| Compound | Space group | Case | Method | Remark | Result |
|---|---|---|---|---|---|
| lead zirconate | Pnma | mobile holes (h⁺) | HSE06 with spin–orbit coupling | - | Seebeck coefficient at 600 K (doping 1e+18 per cm³) 665 μV/K; Seebeck coefficient at 600 K (doping 1e+19 per cm³) 467 μV/K; Seebeck coefficient at 600 K (doping 1e+20 per cm³) 274 μV/K; Seebeck coefficient at 600 K (doping 1e+21 per cm³) 109 μV/K |
| ordered Sr0.5Ca0.5HfO3 | Pmc2_1 | - | r²SCAN | signs depend on the cell's orientation | piezoelectric strain coefficient (d15) -1.8 pC/N; piezoelectric strain coefficient (d24) -2.5 pC/N; piezoelectric strain coefficient (d31) -1.1 pC/N; piezoelectric strain coefficient (d32) 0.5 pC/N; piezoelectric strain coefficient (d33) 0.5 pC/N |